First-principles data

[r2SCAN+rVV10] amine-functionalized monoclinic HfO₂(001) bearing 3.8 bridging NH₂ and 3.8 bridging OH groups per square nanometer, O atom (in HO2; bonded to O, and to Hf of the surface) of reacted O3 (split into HO2 (with H from the slab, on Hf) and H2NO (with NH2 from the slab, with no bond to the surface)), adsorbate coverage of 0.95 per nm² (remark: the surface is metastable, as it has a lower form; other products may be lower): bond length O-O = 1.39 Å, bond length O-Hf (to the surface) = 2.28 Å, height above the adsorbate-free surface's top heavy atom = 0.9 Å